Computed values

Ti on the Si site at the tetragonal WSi2(110)/Si-terminated 3C-SiC(111) coincidence interface (one impurity atom per 0.71 nm², near-coincidence match of 4:9 surface cells, in-plane rotation 0.2°, misfit accommodated by straining SiC -1.7% and -2.5%) was studied in DFT (r2SCAN) (remark: not checked against measurements; an idealized interface, with no sites tried inside the SiC), where its free-surface segregation energy from a substitutional site in bulk WSi2 (negative if bound) (solute on the WSi2 fracture surface) equals -1.74 eV.